When Pb2CdI6 [P-31m] (at 1.5 GPa) is calculated with DFT (LDA), the volume per atom is 35 Å^3/atom. We ran DFT-PBEsol on Pd3Co2CuIn6 [R-3] and found that its volume per atom is 19 Å^3/atom. When NbZr2SiC4 [P3m1] is calculated with DFT-r2SCAN, the volume per atom is 14 Å^3/atom. When V4PdSi5 [P4/mmm] is calculated with DFT-PBEsol, the volume per atom is 13 Å^3/atom. When GeSc2STe3 [R3m] is calculated with r2SCAN+rVV10, the volume per atom is 26 Å^3/atom. When ordered LuTa0.5Nb0.5Se4 [P2] is calculated with DFT-HSE06, the volume per atom is 24 Å^3/atom. When Ir2CdAl [Cmmm] is calculated with PET-OMat-S (machine-learned potential), the volume per atom is 15 Å^3/atom. When CoNbVO6 [P1] is calculated with DFT-PBEsol, the volume per atom is 11 Å^3/atom.